Simulation summary

[HSE06+D3(BJ)] monoclinic Hf2S10SnTi2 (C2/m, no. 12), +2.4% biaxial strain in the (100) plane, other dimensions held: calculated smallest direct gap = 1.553 eV
[HSE06] tetragonal AgAuZn2 (P4/mmm, no. 123): calculated electronic band gap = 0.0 eV
[SevenNet-l3i5 (machine-learned potential)] Hf3Mo2C2N3 (R3m), at 2.5 GPa: V/N = 11 Å³/atom
[rev-vdW-DF2] rhombohedral GaSe2Ta2 (R-3m, no. 166), -0.75% biaxial strain in the (0001) plane: V/N = 19 Å³/atom
[PBEsol] triclinic Cd5S2Se2Te (P1, no. 1): V/N = 22 Å³/atom
[PBEsol+DMFT] FeCo4Pt (P6/mmm), +3% shear strain between [0001] and [11-20]: calculated electronic band gap = 0.0 eV
[HSE06] orthorhombic MgSiSr (Pnma, no. 62), +1% uniaxial strain along [100]: unit-cell edge length a = 7.881 Å, cell length b = 4.585 Å, unit cell dimension c = 8.439 Å, density ρ = 3.050 g/cm³, avg. NN distance rNN = 2.939 Å, minimum first-shell distance around Mg = 2.781 Å
[LDA] MoNb9 (P4/mmm): calculated electronic band gap = 0.0 eV